Calculated properties

1. Co2Fe5 (space group Fmmm, orthorhombic), +2.4% biaxial strain in the (001) plane: GGA-PBE electronic DOS in a window of about ±0.2 eV centered on the Fermi energy 0.798 states/eV per atom, near-EF spin polarization -26.45 %, highest spin magnetic moment among all atomic sites 2.685 μ_B, total energy per atom referenced to zero strain 12.35 meV per atom, mean in-plane stress (negative in compression) 6.876 GPa
2. N8Si5Zr (space group R-3m, rhombohedral): r²SCAN harmonic average of the effective mass of holes over crystal directions 0.645 m₀
3. NTi, -4.5% biaxial strain in the (001) plane: GGA-PBE minimum optical phonon frequency ω_min at the Γ point (imaginary modes negative) 432.5 1/cm
4. Ge3O8Si (space group C2/m, monoclinic), -2.4% uniaxial strain along [100], other dimensions held: GGA-PBEsol nearest-neighbor distance averaged over all atoms 1.814 Å, minimum first-shell coordination distance d_min of Si 1.779 Å, distance from Si to its farthest first-shell neighbor 1.807 Å